Simulation summary

PBEsol on HSE06 geometries run on Si, interstitial titanium, charge 0, spin 1, about C3v symmetry (remark: the ground state is unsure) finished: net spin on all the Si atoms = 1.28 electrons, net spin on all the Ti atoms = 0.72 electrons